Computed values

r2SCAN meta-GGA predicts that the neutral Vac(Pt) defect (next to 3 Pt) in GaPt3Ba2 (Pmm2) (relative to the pure elements, supercell of 24 atoms) has an energy of formation of 0.96 eV.

optB86b-vdW predicts that the (101) facet of ScYAs (P4/nmm) (slab thickness = 10.8 Å) has a work function of 3.00 eV.